Computed values

| Compound | Symmetry | System | Method | Remark | Result |
|---|---|---|---|---|---|
| surface reaction CNH_ads → CN_ads + H_ads on RhAl(110), Al/Rh termination | - | - | r²SCAN+rVV10//rev-vdW-DF2 | not checked against measurements | energy of reaction with all species adsorbed separately -0.24 eV |
| Mo((CH3)3CN)2(N(CH3)2)2 adsorbed on Mo(110) precovered with 11.4 Si per nm² | - | 1.75 nm² cell | rev-vdW-DF2 | this method missed its lab check on clean surfaces; the surface itself rearranges | E_ads (negative if bound) -2.59 eV; change in adsorption energy relative to the clean surface (positive = weaker binding) 2.09 eV |
| the gas-phase dissociative electron attachment e⁻ + SiH2F(NsBu2) → SiH2F + NsBu2⁻ | - | - | ωB97M-V//ωB97X-D3(BJ) | not checked against measurements | thermochemical threshold at 0 K 3.40 eV |
| Y,Ge-codoped m-Hf0.5Zr0.5O2 (P21/c), 12.5% Y and 6.25% Ge per cation site, compensating V_O on 3.12% of O sites | - | stress-free, one quasi-random Hf13Zr13Y4Ge2O62 cell | r²SCAN+rVV10 | - | angle between the a and c axes of the monoclinic cell (β) 99.0 deg; unit-cell volume per cation site 34.95 Å³ |
| aqueous-phase scission of the indium–oxygen bond in In(OH)2(H2O)-OIn(OH)2(H2O) (a molecular model for In2O3) by HF | - | 3 further explicit waters, etchant at 1 mol/L, a path on which the metal first binds the new group | B3LYP-D4/C-PCM | this method missed its lab check; the metal has fewer neighbors than in many solids, so may react far more easily than its film; the metal may hold too few waters; ωB97M-V's barriers on metals are below measured ones; forms with a further bridge, which can be much lower, were left out | Gibbs free energy rise ΔG (25 °C, between the two barrier-defining points of ωB97M-V) 45.2 kJ/mol |
| clean (110) facet of W | - | reaction Mo(PhEt)2 → C16H19Mo* + H* (by C-H scission; Mo(PhEt)2 = bis(ethylbenzene)molybdenum) at a full inhibitor layer of (dimethylamino)trimethylsilane (bound by SiMe3(NMe2) → SiC5H14N* + ½ H2; 2.0 per nm²), 1.48 nm² cell | r²SCAN+rVV10 | not checked against measurements; a structure isn't fully relaxed; an unconfirmed saddle; other bonds change too; the inhibitors move aside, over an unknown barrier | ETS relative to the separated reactants 0.41 eV; transition-state energy difference between the inhibited and uninhibited surfaces (inhibited − uninhibited, each at its best site) 4.32 eV |
| β-Si3N4 | P63/m | C on Si's site next to a vacancy of Si, charge 0, spin 1, about C1 symmetry, nucleus: N with 1 N at 1.37 Å and 2 Si at 1.84 to 1.85 Å, 3.12 Å from the atom with the most spin | DD-PBE0 on HSE06 geometries | the ground state is unsure | ¹⁴N isotropic hyperfine coupling constant 18.6 MHz; ¹⁴N anisotropic hyperfine constant b (A∥ = a + 2b) 12.8 MHz; quadrupolar coupling constant CQ for nitrogen-14 3.66 MHz; net unpaired spin inside the atomic Voronoi polyhedron 0.466 electrons |
| gas-phase DEA reaction BrCN + e⁻ → CBr⁻ + N | - | parent molecule: cyanogen bromide | CCSD(T)//ωB97X-D3(BJ) | not checked against measurements | thermochemical threshold at 0 K 6.48 eV |
| gaseous PdOF | - | name: fluorooxopalladium | B2GP-PLYP-D3(BJ)//ωB97X-D3(BJ) | not checked against measurements | ionization energy without geometry relaxation 11.51 eV; adiabatic IP 11.40 eV; vertical electron affinity (VEA) 3.26 eV; adiabatic electron affinity 3.33 eV; negative-ion vertical detachment energy 3.48 eV |
| 4H-SiC | - | C-B pair (C_i–B_Si), 4H polytype, charge 0, spin 1/2, on the hexagonal site of Si, about Cs symmetry, nucleus: C with 1 C at 1.52 Å and 3 Si at 1.86 to 1.99 Å, 1.52 Å from the atom with the most spin | r²SCAN on HSE06 geometries | in a test radical the isotropic part was over 25% off the all-electron value | carbon-13 contact hyperfine coupling -19.1 MHz; axial component b of the carbon-13 hyperfine tensor (A∥ = a + 2b) 2.53 MHz |
| decomposition of molecularly adsorbed CO to surface-bound C and O on the ruthenium (10-15) face with a pre-existing O adlayer of 14.8 atoms/nm² | - | 1.35 nm² cell | RPBE//rev-vdW-DF2 | the surface itself rearranges; the layer rearranges into a higher form than its reference, and a lower one may exist; the barrier may be too high, as the path starts above the reactants' lowest state; the search may have missed a lower arrangement of the layer | reverse reaction barrier with respect to separately adsorbed products 0.47 eV |
| reaction Rh(Me-amd)(CO)2* → Rh(CO)2* + Me-amd* on Si-terminated MnP-type RhSi(011) (axes b < a < c) | - | Me-amd: N,N'-dimethylacetamidinate | r²SCAN+rVV10//rev-vdW-DF2 | the same calculation in rev-vdW-DF2 missed its lab check; no saddle, as the path falls straight to the products; the top lies below the separated reactants or products | Ea along the proposed path (from the adsorbed reactant) -0.03 eV; maximum energy along the proposed reaction path, relative to the gas-phase reactant -4.04 eV |
| α-cristobalite SiO2(101) with 4.9 single silanols per nm² | - | band of the antisymmetric N-C stretch of CH3 bonded to N (mixed with the rock of CH3 bonded to N; bend of OH bonded to Si; the lower in wavenumber of 2 such; one mode per cell) at the reacting site before the step O-Hf(C5H5)(NMe2)2* → O-HfH(C5H5)(NMe2)* + MeN=CH2 (earlier: HfCp(NMe2)3 binds at O-H and loses NMe2 as HNMe2), 1.6 nm² cell | rev-vdW-DF2 | such values missed their lab check in r2SCAN+rVV10 | ω_harm 1108 cm⁻¹ |
| α-GaN | - | P replacing N (P_N), in its lowest form at each charge | DD-r²SCAN | not checked against measurements | algebraically smallest eigenvalue of Pij, the elastic dipole tensor, in the 0 charge state (positive if the crystal expands) 18.3 eV; intermediate eigenvalue of the elastic dipole tensor in charge state 0 (positive for lattice expansion) 18.3 eV; maximum eigenvalue of the elastic dipole tensor Pij for q = 0 (positive = expansive) 19.4 eV |
| isolated neutral Ba–La diatomic system | - | lowest electronic state found, relative to the separate atoms | scalar-relativistic PBE0 | not checked against measurements | energy relative to the separated atoms at R = 1.4 Å 86.26 eV; energy relative to the separated atoms at R = 1.5 Å 60.99 eV; energy relative to the separated atoms at R = 1.6 Å 42.54 eV; energy relative to the separated atoms at R = 1.8 Å 20.15 eV; energy relative to the separated atoms at R = 2 Å 8.954 eV; energy relative to the separated atoms at R = 2.2 Å 3.471 eV |
| HCl/a-HfO2 (coverage 7.5 nm⁻², clean starting surface) | - | reaction HCl(g) → HCl(surface, split or whole), 1.20 nm² cell | rev-vdW-DF2//r²SCAN+rVV10 | not checked against measurements; a rebuilt layer, which a real surface needn't reach; one patch of a glass that a learned potential made | average reaction energy from zero to this coverage -1.19 eV; avg. reaction energy, initial coverage 5.0 nm⁻², final coverage as stated -0.56 eV |
| the reaction SiHCl2* → SiCl2* + H* on Cu(111) | - | - | r²SCAN+rVV10//rev-vdW-DF2 | the same calculation in rev-vdW-DF2 missed its lab check | activation energy from the adsorbed reactant 0.23 eV |
| amorphous TiO2 with 4.1 OH per nm² | - | tetrakis(dimethylamido)titanium adsorbed, 1.46 nm² cell | HSE06-D3(BJ)//r²SCAN+rVV10 | not checked against measurements; one patch of a glass that a learned potential made | non-dissociative adsorption energy (negative if bound) -1.93 eV |
| rs-ZnO with 2.08% Ti and 2.08% charge-compensating vacancies on the cation sites | - | stress-free, one quasi-random Zn46TiO48 cell | DFT-PBEsol | not checked against measurements | a-axis lattice parameter 4.264 angstrom |
| Si(001)–SiO2 interface model 4 | - | O atom (bonded to 2 Si at 1.63 to 1.64 Å with an angle of 127°; 7.4 Å into the amorphous SiO2 from the interface) in a stack | r²SCAN ΔSCF on HSE06 geometries | atoms' shifts narrowly missed their lab check; one small model of the interface | ΔEB(O 1s) referenced to the average line position inside the a-SiO2 layer 0.05 eV |
| baddeleyite (ZrO2) | - | Ti replacing Zr (Ti_Zr), charge -2, spin 1, about C1 symmetry, nucleus: O with 3 Zr at 2.11 to 2.19 Å and 1 Ti at 2.31 Å, 2.31 Å from the atom with the most spin | r²SCAN on HSE06 geometries | - | ¹⁷O quadrupolar coupling constant CQ -0.82 MHz; net unpaired spin inside the atomic Voronoi polyhedron 0.026 electrons |
| gaseous MgI2 | - | name: magnesium diiodide | ωB97X-D3(BJ) | - | mode 1 harmonic frequency (4 modes sorted low to high) 80 cm⁻¹; mode 2 harmonic frequency (4 modes sorted low to high) 82 cm⁻¹; mode 3 harmonic frequency (4 modes sorted low to high) 149 cm⁻¹; mode 4 harmonic frequency (4 modes sorted low to high) 492 cm⁻¹ |
| the reaction Sc(Me-amd)3(g) + 3 Al(CH3CH(CH2)CH3)3(g) → Al3Sc(s) + 9/2 CH3CH(CH3)CH3(g) + 9/2 CH3C(CH2)CH3(g) + 3 CH3CHNCH3(g) + 3 HCN(g) + 3/2 H2(g) | - | Me-amd: N,N'-dimethylacetamidinate | ωB97M(2) with measured sublimation enthalpies and rev-vdW-DF2's formation energy of the solid | the same calculation in ωB97M-V missed its lab check | 298 K reaction enthalpy 7.36 eV |
| gaseous CH3SO | - | - | ωB97M-V//ωB97X-D3(BJ) | not checked against measurements | adiabatic IP 8.96 eV |